First-principles data

We ran vdW-DF3-opt1 on the (110) facet of TaCu in P4/nmm (7.9 Å thin film) (remark: doubtful: it includes the strain energy of another functional's geometry) and found that its surface energy is 2.43 J/m².